Calculated properties

* t-ZrO2 (112) slab in vacuum (P42/nmc, 10 cation layers), pristine surface, indexed using lattice parameters 3.6, 3.6 and 5.2 Å: PBEsol on r²SCAN+rVV10 geometries (remark: not checked against measurements; it may have no barrier to the lower form; only metastable) surface energy σ (mean of both faces) 1.56 J/m^2, E − E(bulk monoclinic P21/c) 439.6 meV per cation, absolute difference in E_vac between the top and bottom surfaces 0.00 eV
* (101) surface of α-cristobalite SiO2 with 4.9 Q³ silanols/nm², band of the O-H stretch of weakly hydrogen-bonded OH bonded to Si (one mode per cell) at the reacting site before the step O-SiMe3* + SiH2Cl2 → O-SiH2Cl* + SiMe3Cl (earlier: SiMe3(NMe2) binds at O-H and loses NMe2 as HNMe2), simulation cell of 1.6 nm²: DFT (PBEsol) (remark: not checked against measurements; rough, from few k-points) IR band intensity per simulation cell (sum over both field directions parallel to the surface) 510 km/mol
* reaction Ti(N(CH3)2)2Cl2* → Ti(N(CH3)2)2Cl* + Cl* on Si-terminated C54-TiSi2(111) precovered with 8.8 Cl per nm², A = 1.36 nm²: harmonic transition-state theory on rev-vdW-DF2 (remark: this method missed its lab check on clean surfaces' barriers; the barrier may be too high, as the path starts above the reactants' lowest state; the saddle has no imaginary mode on a rigid slab; the surface itself rearranges; counts from the reactant's rearranged layer; the top may be too high, as its layer is in a higher form than the reactant's; the search may have missed a lower arrangement of the layer; may include a further rebuilding of the surface; may be too fast, as any rise to the separated fragments isn't counted) log10 of the unblocked reaction probability per gas-surface encounter at 300 °C (no blocking by the layer) -18.2
* single-atom F on monolayer h-BN: r²SCAN+rVV10 (remark: this method missed its lab check on barriers) adatom migration barrier for hopping in the most favorable direction 0.566 eV
* otherwise adsorbate-free Ge(001)-(2×1), reaction CH3* + H* → CH4(g) (recombinative desorption) at neighbouring atoms of two dimers in one row (Ge-CH3 and Ge-H), surface supercell of 2.56 nm²: r²SCAN+rVV10 (remark: not checked against measurements) energy of reaction to the separated products 0.68 eV, pre-desorption reaction energy (to adsorbed products) 0.67 eV, energy needed to release the adsorbed product into the gas phase 0.01 eV
* ClO⁻-mediated Ge–H bond oxidation of the SiGe model cluster GeH2(SiH3)–H in aqueous solution, 3 additional explicit water molecules, 1 M etchant, single-step oxidation: ωB97M-V/C-PCM//B3LYP-D4 (remark: this method missed its lab check; B3LYP-D4 and ωB97M-V disagree, so the saddle may be misplaced; only the oxidant's O transfer was searched, and its Cl transfer may be much faster; ωB97M-V's barriers for Ge and SiGe are far above those from measured etch rates) ΔG‡(25 °C, largest rise from reactants or any earlier minimum) 134.1 kJ mol⁻¹, log10 of the per-bond transition state theory rate in s⁻¹ at 25 °C in 1 M etchant -10.7
* N2O* → NO* + N* on Ru(0001) precovered with 1.3 hfac nm⁻², 1.59 nm² cell, hfac: hexafluoroacetylacetonate: RPBE//rev-vdW-DF2 (remark: not checked against measurements) reaction energy E_rxn, non-interacting separate adsorbates -2.37 eV
* gas-phase ligand exchange MoO2(acac)2 + SiH3N(CH3)2 → MoO2(N(CH3)2)(acac) + SiH3OC(CH3)(CHC(CH3)(O)), acac: acetylacetonate: ωB97X-D3(BJ) entropy change of the reaction at 298 K and 1 bar 13.5 J/(mol K), zero-point vibrational energy contribution to the heat of reaction 1.7 kJ mol⁻¹
* SiH2I2* → SiH2I* + I* on Si-terminated PtSi(011) (b < a < c) with 17.7 Pt nm⁻² preadsorbed, A = 1.58 nm²: RPBE//rev-vdW-DF2 (remark: not checked against measurements; an adsorbed state may be short-lived; it may split as it lands; the surface itself rearranges) reaction energy E_rxn, non-interacting separate adsorbates -1.69 eV
* initially bare C-type (bixbyite) Y2O3(111) after 2-for-1 substitution of Br for O at 3.1 O sites per square nanometer, reaction O(surface) + 2 HBr(g) → 2 Br(surface) + H2O(g), cell area 1.94 nm²: r²SCAN+rVV10 (remark: not checked against measurements; a rebuilt layer, which a real surface needn't reach) mean reaction energy between zero coverage and this coverage -3.26 eV, incremental reaction energy, averaged from 1.5 per nm² up to this coverage -2.64 eV
* interstitial H near the interface of SiO2 on 4H-SiC(11-20), 2.2 Å into the amorphous SiO2 from interface 1, bonded to 1 O at charge +1, bonded to 1 O at charge -1: hybrid DFT (HSE06) (remark: one site in one model; a metastable level; the defect moves or rebonds away from this site; the H stays a proton, with its electrons on the stack's own atoms; its depth differs with its charge; this method missed its lab check) thermodynamic transition level ε(0/-1) relative to the 4H-SiC valence band maximum 2.05 eV, 0/-1 defect level measured down from the conduction-band bottom of 4H-SiC 1.09 eV, 0/-1 CTL referenced to the VBM of amorphous SiO2 4.41 eV, energy from the 0/-1 transition level up to the amorphous SiO2 CBM 3.06 eV
* (CH3)3CNH2 adsorbed on Ir(111) precovered with 1.9 (MeCp) per nm², 1.61 nm² cell: rev-vdW-DF2 (remark: this method missed its lab check on clean surfaces; the clean surface's cell may differ in width) E_ads − E_ads(clean surface), positive if weaker 0.28 eV
* GaN(10-10):F,H (one F per top Ga, one H per top N) with 4.1 N nm⁻² each swapped for 3 F, reaction N(surface) + 3/2 F2(g) → 3 F(surface) + 1/2 N2(g), cell area 0.99 nm²: rev-vdW-DF2//r²SCAN+rVV10 (remark: not checked against measurements) mean reaction energy between zero coverage and this coverage -8.60 eV
* clean AlN(10-10) slab, Ta atom (in Cl4Ta; bonded to 4 Cl, and to 2 N of the surface) of reacted TaCl5 (split into Cl4Ta (on Al and N) and Cl (on Al)), surface coverage 1.08 nm⁻²: PBEsol ΔSCF on r²SCAN+rVV10 geometries (remark: not checked against measurements; other products may be lower; less sure for a transition metal in a compound) Ta 4f7/2 chemical shift referenced to the tantalum atom bonded to 5 Cl in the free TaCl5 molecule -2.91 eV
* gas-phase dissociative ionization e⁻ + AlH(NMe2) → AlH + NMe2⁺ (rearranged) + 2 e⁻: r²SCAN-D4//ωB97X-D3(BJ) (remark: not checked against measurements) thermodynamic threshold (T = 0 K) 8.61 eV
* Rh(hfac)(CO)2* → Rh(CF3C(O)CC(CF3)O)(CO)2* + H* on Rh(111) at 5.7 NH per nm² precoverage, 1.57 nm² cell, hfac: hexafluoroacetylacetonate: harmonic transition-state theory on optB88-vdW//rev-vdW-DF2 (remark: the same calculation in rev-vdW-DF2 missed its lab check on clean surfaces' barriers; the barrier may be too high, as the path starts above the reactants' lowest state; may be too fast, as any rise to the separated fragments isn't counted) log10 of the rate constant of the forward reaction in s⁻¹ at 200 °C -9.9, log10 of the rate constant of the forward reaction in s⁻¹ at 300 °C -6.0, log10 of the rate constant of the forward reaction in s⁻¹ at 400 °C -3.2, log10 of the unblocked reaction probability per gas-surface encounter at 300 °C (no blocking by the layer) -0.1
* Co2Si [Pnma], antisite disorder, long-range order parameter 0.51, where 1 is ordered and 0 random, begun with parallel moments, atoms at rest, averaged over directions: r²SCAN + Kubo-Greenwood on PBEsol geometries (remark: not checked against measurements; may be somewhat high, as the method gives the perfect crystal a resistivity too; unreliable and perhaps mostly an artifact, as the method gives even the perfect crystal a sizable resistivity; the host has few or slow carriers, so it may be off severalfold; any ferromagnetism of this host is weak, and may not be real; a cell changed shape, which a film might not allow; this functional tends to overestimate metals' moments) residual electrical resistivity of the up-spin subband alone (initial moments taken as spin up) 170 uOhm cm, spin-down residual resistivity (spin antiparallel to the initial moments) 420 uOhm cm
* amorphous indium gallium zinc oxide with an atomic ratio of In:Ga:Zn = 3:2:1, O atom (bonded to 2 In and 1 Ga at 1.81 to 2.22 Å), quenched, defect-free, sample ID 3: r²SCAN with semicore states (remark: such values missed their lab check; a learned potential made the glass; the sign means little, as η is near 1) C_Q(¹⁷O) 5.04 MHz
* gaseous ZnHEt, name: ethylhydridozinc: binary-encounter-Bethe (BEB) theory on G0W0 levels//ωB97X-D3(BJ) (remark: not checked against measurements) ionization rate constant Kiz for Maxwellian electrons at Te = 2 eV 2.5e-16 m³/s, ionization rate constant Kiz for Maxwellian electrons at Te = 3 eV 2e-15 m³/s, ionization rate constant Kiz for Maxwellian electrons at Te = 5 eV 1.3e-14 m³/s, ionization rate constant Kiz for Maxwellian electrons at Te = 10 eV 6.7e-14 m³/s
* cubic (zinc-blende) ZnS(110) with H2S adsorbed two-thirds molecularly and one-third dissociatively as SH and H, at one molecule per surface Zn site, band of the Hf-Cl stretch of Cl bonded to Hf (mixed with the Zn-S stretch of SH bonded to Hf and Zn; one mode per cell) at the reacting site after the step S-H* + HfCl4 → S-HfCl3* + HCl, simulation cell of 1.2 nm²: rev-vdW-DF2 (remark: the product may have lower forms) average length of the stretching bonds 2.388 Å
* Si(110) covered with hydrogen except at the reacting site, band of the Si-H stretch of SiH bonded to three Si (one mode per cell) beside the reacting site before the step SiH3CH3(g) → SiH2CH3* + H* (at two bonded surface atoms (bare Si and bare Si)), simulation cell of 1.3 nm²: r²SCAN+rVV10 ω_harm 2158 cm⁻¹, anharmonic wavenumber estimated from a Morse potential 2078 cm⁻¹, harmonic frequency with H replaced by D 1552 cm⁻¹
* HfO2 [Pca21], N on O's site next to interstitial H, charge -1, spin 1/2, on the O site with 3 Hf at a mean 2.10 Å, about C1 symmetry: DD-PBE0 on HSE06 geometries (remark: this charge is never the stable one; the electron may be partly the host's own) net unpaired spin on all hydrogen atoms combined 0.01 electrons, net unpaired spin on all hafnium atoms combined 0.64 electrons, net unpaired spin on all nitrogen atoms combined 0.00 electrons, net unpaired spin on all oxygen atoms combined 0.36 electrons
* clean Cu(111), reaction N2H4 → NHNH2* + H* (dissociative adsorption), surface supercell of 0.88 nm²: transition-state theory on r²SCAN+rVV10 (remark: this method missed its lab check on barriers) log10 k (s⁻¹) for barrier crossing from the adsorbed state, 400 °C 5.3
* antiferrodistortive strontium titanate, defect pair of the hydrogen interstitial and a substitutional aluminum impurity at the titanium site, spin-1/2 center with charge +1 and roughly C1 symmetry: PBEsol on HSE06 geometries (remark: some of the distortion may be the host's own) net unpaired spin on all aluminum atoms combined -0.01 electrons, net unpaired spin on all hydrogen atoms combined 0.00 electrons, net unpaired spin on all oxygen atoms combined 1.05 electrons, net unpaired spin on all strontium atoms combined -0.01 electrons, net unpaired spin on all titanium atoms combined -0.03 electrons
* amorphous In-Zn oxide (In:Zn = 1:1), Zn atom (bonded to 3 O and 1 H; to 4 O without the defect; 1.78 Å from the defect) at an O vacancy with one H 2.3 Å away (charge -1; as H on metal; the missing O was bonded to 1 In and 3 Zn; the metals nearest to the vacant site are In at 1.9 Å, Zn at 2.0 Å, Zn at 2.2 Å, Zn at 2.2 Å and In at 3.0 Å): DFT (r2SCAN) (remark: not checked against measurements; a learned potential made the glass; it may ionize in a larger cell; metals trap two of the electrons, and in HSE06 such forms are almost never as stable as charge +1; without the cell's charged background, about 0.2 eV higher per unit of positive charge; with the core hole its sign may differ) initial-state Zn 1s core-level shift (CLS) from the mean Zn binding energy in the defect-free film 0.54 eV, ΔEB(Zn 1s, initial state) with respect to the same site in the defect-free cell 0.32 eV
* gaseous Ti(NMe2)3(SMe)⁻, doublet, anion of: tris(dimethylamido)(methanethiolato)titanium: ωB97X-D3(BJ) vibrational zero-point energy 7.660 eV
* a-Al2O3 with OH coverage of 7.2 nm⁻², C atom (in a molecule with no bond to the surface; bonded to H, 2 C and Ru; C-C 1.43 to 1.51 Å, C-Ru 2.24 Å; one of 2 alike) of intact adsorbed tricarbonyl(1,3-cyclohexadiene)ruthenium, surface coverage 0.90 nm⁻²: r²SCAN ΔSCF on r²SCAN+rVV10 geometries (remark: not checked against measurements; one small patch, and a learned potential made the glass; the surface is metastable, as it has a lower form) core-level C 1s binding-energy shift (relative to C bonded to H, 2 C and Ru in gaseous Ru(chd)(CO)3, C-C 1.43 to 1.51 Å, C-Ru 2.22 Å) -0.25 eV, initial-state part of the C 1s shift (relative to C bonded to H, 2 C and Ru in gaseous Ru(chd)(CO)3, C-C 1.43 to 1.51 Å, C-Ru 2.22 Å) 0.48 eV, final-state (screening) part of the C 1s shift (relative to C bonded to H, 2 C and Ru in gaseous Ru(chd)(CO)3, C-C 1.43 to 1.51 Å, C-Ru 2.22 Å) -0.73 eV
* slab model of the orthorhombic Pca21 ZrO2 (001) surface (free-standing, 6 cation layers), polar axis [001], 1×2 slab with 2 OH⁻ added to the positively poled face and 2 H⁺ to the negatively poled face, 1 Zr replaced by Ba and 1 O removed per 53 Å² cell, Ba in the outermost cation layer of the negatively poled face: r²SCAN on r²SCAN+rVV10 geometries (remark: not checked against measurements; includes a lasting rearrangement of the host) E_sol per Ba (rocksalt BaO → monoclinic ZrO2) -2.008 eV per Ba
* the aqueous cleavage of the Si-H bond of SiF3-H by OH⁻ with N(CH3)4⁺, 3 further explicit waters, etchant at 1 mol/L, its parts already together, associative path: ωB97M-V/SMD//B3LYP-D4 (remark: this method missed its lab check; another path, with a much lower barrier, may be taken instead) ΔE‡_elec(gas) contribution to ΔG‡ (25 °C) 162.6 kJ mol⁻¹, implicit-solvent correction to the activation free energy at 25 °C -60.8 kJ mol⁻¹, zero-point energy contribution to the Gibbs free energy of activation at 25 °C -8.7 kJ mol⁻¹, thermal contribution to the activation enthalpy (excluding zero-point energy) at 25 °C -6.9 kJ mol⁻¹, −TΔS‡ at 25 °C 14.7 kJ mol⁻¹
* B diffusion along the Σ9 (221)[1-10] STGB in bcc W: DFT (PBEsol) (remark: the same calculation in r2SCAN missed its lab check) energy of B in the substitutional position above its ground-state configuration there 0.00 eV, E(B_i) − E(most stable B state there) 0.19 eV
* amorphous GeSe2, one H2 molecule, at one cell's bottleneck, centred 2.21 Å from the nearest atom of the undisturbed glass, closest contact H to Se 2.72 Å: PBE0-D3(BJ) on r²SCAN+rVV10 geometries (remark: not checked against measurements; a learned potential made the glass) Ea for permeation (highest transition state on the easiest route through the glass vs. the free gas) 0.24 eV, diffusion energy barrier ΔE_diff (top of the easiest pathway through the glass, with the lowest-energy site as zero) 0.39 eV
* bare β-Si3N4(0001), surface Si atom (bonded to 3 N, and to F of the adsorbate; 0.2 Å below the adsorbate-free surface's top heavy atom; Si-N 1.72 to 1.75 Å, Si-adsorbate F 1.58 Å) beside reacted octafluorocyclobutane (split into C4F5 (on N and Si) and 3 × F (on Si)), coverage 0.67 per nm²: PBEsol ΔSCF on r²SCAN+rVV10 geometries (remark: its lab check passed, but had no case like this; the surface is metastable, as it has a lower form; other products may be lower) BE(Si 2p3/2) relative to E_vac of the surface prior to adsorption (single-line experimental calibration) 107.72 eV, Si 2p3/2 binding energy shift relative to the substrate peak 1.00 eV